Formula	Case	Functional	Remark	Result
supported Rh_4 cluster on bare m-HfO₂(1̄11)	lowest form found, unreacted with the surface	HSE06+D3(BJ)//r2SCAN+rVV10	the same calculation in r2SCAN+rVV10 missed its lab check; rests on an intact structure that is metastable against reacting with the surface	binding energy per atom against isolated adatoms (positive if bound) 0.83 eV
2-atom Ag cluster on the clean buckled-dimer Si(100)-p(2×2) surface	lowest form found, unreacted with the surface	GGA-PBEsol	the same calculation in r2SCAN+rVV10 missed its lab check; may include a change of the surface itself	binding energy per atom against isolated adatoms (positive if bound) 0.09 eV; energy to detach one atom as an isolated adatom 0.19 eV; energy per atom relative to the bulk metal 0.38 eV; binding energy per atom against free atoms (positive if bound) 2.70 eV
Pt5/Ru(0001)	lowest form found, unreacted with the surface	GGA-PBEsol	the same calculation in r2SCAN+rVV10 missed its lab check; a larger cell may hold a lower, longer shape	binding energy per atom against isolated adatoms (positive if bound) 0.41 eV; energy to detach one atom as an isolated adatom 0.75 eV; energy per atom relative to the bulk metal 0.18 eV; energy to split into adsorbed clusters of 3 and 2 atoms 0.78 eV
a 3-atom Rh cluster on bare Ge(100), with buckled dimers (p(2×2))	lowest form found, including any reaction with the surface	r2SCAN+rVV10	this method missed its lab check; an atom lies within the surface; may include a change of the surface itself; it reacts with the surface, and a lower structure may well be missing	binding energy per atom against isolated adatoms (positive if bound) 0.74 eV
Rh_4 cluster on the clean RuO₂(110) surface	lowest form found, unreacted with the surface	r2SCAN+rVV10	this method missed its lab check; the slab's magnetism may be an artefact; its magnetic state differs between methods	binding energy per atom against isolated adatoms (positive if bound) 1.04 eV; energy to detach one atom as an isolated adatom 1.63 eV; energy per atom relative to the bulk metal 1.50 eV; binding energy per atom against free atoms (positive if bound) 4.29 eV; energy to split into adsorbed clusters of 2 and 2 atoms 2.31 eV
4-atom Au cluster on a θ-TaN(0001) slab whose next N plane is replaced entirely by NH	lowest form found, unreacted with the surface	RPBE	the same calculation in r2SCAN+rVV10 missed its lab check; a larger cell may hold a lower, longer shape; an idealized termination	binding energy per atom against isolated adatoms (positive if bound) 0.75 eV; energy to detach one atom as an isolated adatom 0.83 eV; energy per atom relative to the bulk metal 0.94 eV; binding energy per atom against free atoms (positive if bound) 1.51 eV; energy to split into adsorbed clusters of 2 and 2 atoms 1.10 eV
supported Rh_4 cluster on bare α-Al₂O₃(0001)	lowest form found, unreacted with the surface	r2SCAN+rVV10	this method missed its lab check; the flat form isn't level	binding energy per atom against isolated adatoms (positive if bound) 1.39 eV; energy to detach one atom as an isolated adatom 2.41 eV; energy per atom relative to the bulk metal 2.29 eV; binding energy per atom against free atoms (positive if bound) 3.50 eV; energy to split into adsorbed clusters of 2 and 2 atoms 2.78 eV
a 5-atom Rh cluster on monolayer 1T-PtSe2	lowest form found, unreacted with the surface	GGA-PBEsol	the same calculation in r2SCAN+rVV10 missed its lab check; rests on an intact structure that is metastable against reacting with the surface	binding energy per atom against isolated adatoms (positive if bound) 0.76 eV; energy to detach one atom as an isolated adatom 1.07 eV; energy per atom relative to the bulk metal 2.05 eV; binding energy per atom against free atoms (positive if bound) 4.62 eV
3-atom Ta cluster on bare NiSi(010), in the setting Pnma, whose b is the shortest axis	lowest form found, including any reaction with the surface	RPBE	the same calculation in r2SCAN+rVV10 missed its lab check; may include a change of the surface itself; it reacts with the surface, and a lower structure may well be missing; the thin slab distorts; the surface is metastable, as it has a lower form	binding energy per atom against isolated adatoms (positive if bound) 0.30 eV; energy per atom relative to the bulk metal 0.20 eV; binding energy per atom against free atoms (positive if bound) 7.27 eV
Mo_6 cluster on the clean MgO(100) surface	lowest form found, unreacted with the surface	r2SCAN+rVV10	this method missed its lab check	binding energy per atom against isolated adatoms (positive if bound) 2.55 eV; energy to detach one atom as an isolated adatom 3.52 eV; energy per atom relative to the bulk metal 2.80 eV; binding energy per atom against free atoms (positive if bound) 3.19 eV; energy to split into adsorbed clusters of 4 and 2 atoms 3.71 eV; energy to split into adsorbed clusters of 3 and 3 atoms 5.34 eV
Ag_5 cluster on the clean InP(110) surface	lowest form found, unreacted with the surface	rev-vdW-DF2	the same calculation in r2SCAN+rVV10 missed its lab check; may include a change of the surface itself; rests on an intact structure that is metastable against reacting with the surface; the flat form isn't level	binding energy per atom against isolated adatoms (positive if bound) 0.45 eV; energy per atom relative to the bulk metal 0.61 eV; binding energy per atom against free atoms (positive if bound) 2.15 eV; energy to split into adsorbed clusters of 3 and 2 atoms 0.11 eV
2-atom Ir cluster on the β-Si₃N₄(101̄0) surface with NH₂ and NH groups at 4.5 and 4.5 per nm², respectively	lowest form found, unreacted with the surface	rev-vdW-DF2	the same calculation in r2SCAN+rVV10 missed its lab check; an atom lies within the surface; a lower flat form between the capping groups may have been missed; rests on an intact structure that is metastable against reacting with the surface	binding energy per atom against isolated adatoms (positive if bound) 1.08 eV; energy to detach one atom as an isolated adatom 2.16 eV
cluster of 6 Ru atoms on a MoS₂ monolayer	lowest form found, unreacted with the surface	rev-vdW-DF2	the same calculation in r2SCAN+rVV10 missed its lab check; its magnetic state differs between methods	binding energy per atom against isolated adatoms (positive if bound) 1.43 eV; energy to detach one atom as an isolated adatom 1.88 eV; energy per atom relative to the bulk metal 2.54 eV; binding energy per atom against free atoms (positive if bound) 4.62 eV; energy to split into adsorbed clusters of 3 and 3 atoms 2.35 eV
6-atom Pt cluster on TiN(111) terminated by a complete NH layer at the positions of the next N layer	lowest form found, unreacted with the surface	GGA-PBEsol	the same calculation in r2SCAN+rVV10 missed its lab check; a larger cell may hold a lower, longer shape; rests on an intact structure that is metastable against reacting with the surface; an idealized termination	binding energy per atom against isolated adatoms (positive if bound) 1.68 eV; energy to detach one atom as an isolated adatom 2.33 eV; energy to split into adsorbed clusters of 4 and 2 atoms 2.97 eV; energy to split into adsorbed clusters of 3 and 3 atoms 3.26 eV
a 2-atom Ag cluster on bare TiC(100)	lowest form found, unreacted with the surface	RPBE	the same calculation in r2SCAN+rVV10 missed its lab check	binding energy per atom against isolated adatoms (positive if bound) 0.18 eV; energy to detach one atom as an isolated adatom 0.36 eV; energy per atom relative to the bulk metal 0.81 eV; binding energy per atom against free atoms (positive if bound) 1.20 eV
a 4-atom Cu cluster on graphene	lowest form found, unreacted with the surface	GGA-PBEsol	the same calculation in r2SCAN+rVV10 missed its lab check	binding energy per atom against isolated adatoms (positive if bound) 1.49 eV; energy to detach one atom as an isolated adatom 1.97 eV; energy per atom relative to the bulk metal 2.04 eV; binding energy per atom against free atoms (positive if bound) 2.04 eV; energy to split into adsorbed clusters of 2 and 2 atoms 1.43 eV